r2SCAN meta-GGA predicts that the (110) surface of kesterite Ag2ZnGeS4 [I-4, #82] (terminated by a half layer of AgZn over S) has an E_surf of 0.6 J/m².